| formula | system | theory | remark | ¹⁷⁷Hf HFC principal value A_ii (lowest in magnitude) [MHz] | intermediate-magnitude principal value of the ¹⁷⁷Hf hyperfine tensor [MHz] | ¹⁷⁷Hf principal hyperfine coupling constant (largest in magnitude) [MHz] |
|---|---|---|---|---|---|---|
| ferroelectric orthorhombic HfO2 | C–vacancy defect pair (C_O–V_O), charge +1, spin 1/2, on the O site with 4 Hf at a mean 2.18 Å and the O site with 4 Hf at a mean 2.18 Å, about C1 symmetry, nucleus: Hf with 6 O at 2.06 to 2.25 Å and 1 C at 2.32 Å, 2.32 Å from the atom with the most spin | HSE | this charge is never the stable one; the electron may be partly the host's own; the isotropic part lacks core polarization | 58.0 | 58.7 | 77.7 |